Calculated properties

formula & space group & system & theory & distance from the Ba atom to its nearest neighbour, P (charge +2) [Å] & displacement of the Ba atom from the lattice site (charge +2) [Å] & distance from the Ba atom to its nearest neighbour, P (charge 0) [Å] & displacement of the Ba atom from the lattice site (charge 0) [Å] & distance from the Ba atom to its nearest neighbour, P (charge -1) [Å] & displacement of the Ba atom from the lattice site (charge -1) [Å] \\
\hline
cubic InAl₃P₄ & #215 & Ba atom occupying an Al lattice site (BaAl), ordered alloy & DFT (r2SCAN) & 2.98 & 0.81 & 2.86 & 0.64 & 2.91 & 0.46 \\